short-circuited Mo(110)/Hf0.5Zr0.5O2(001)/Mo(110) capacitor with a polar Pca2_1 film, 8 cation planes thick, ordered alloy, bcc Mo strained to fit the film, abrupt single-domain model, polarization counted from cubic fluorite, with Nb in place of all the outermost cations and 1/2 O added for each outermost cation at its top interface, polarized toward the top interface, planes counted from the interface that the polarization points away from; r2SCAN+rVV10 (remark: not checked against measurements); out-of-plane polar displacement of cations relative to anions in cation layer 8: 0.43 Å